DFT results

We ran DD-PBE0 on HSE06 geometries on Ni_{Si} in β-SiC (3C polytype, charge +1, spin 1/2, about C3v symmetry, nucleus: Ni with 4 C at 1.92 to 1.93 Å, part of the defect and with the most spin) (remark: transition-metal guests' couplings missed their lab check; much of the isotropic part may be the PAW potential's error; the orbital term is left out, and may be large) and found that its ⁶¹Ni isotropic hyperfine coupling constant a_iso is 27.7 MHz. We ran HSE06 hybrid DFT on Ni on Si's site in Si2N2O (Cmc21) (charge 0, spin 2, about C1 symmetry, nucleus: Ni with 1 O at 1.77 Å and 3 N at 1.84 to 1.90 Å, part of the defect and with the most spin) (remark: transition-metal guests' couplings missed their lab check; much of the isotropic part may be the PAW potential's error; the orbital term is left out, and may be large) and found that its ⁶¹Ni isotropic hyperfine coupling constant a_iso is 50.7 MHz.